Computed values

| Formula | Space group | Theory | Remark | Result |
|---|---|---|---|---|
| hexagonal Bi2CaHfO6 | P-6m2, #187 | DFT (r2SCAN) | - | optical absorption threshold at 10 per micron 3.155 eV; R at 589 nm 18.58 %; refractive index at 589 nm 2.513; 589 nm extinction coefficient 0.062; refractive index at 193 nm 2.097; 193 nm extinction coefficient 1.309 |
| rhombohedral Al2Ca | R-3m, #166 | DFT (r2SCAN) | doubtful | average Fermi velocity 7.748 10⁵ m/s |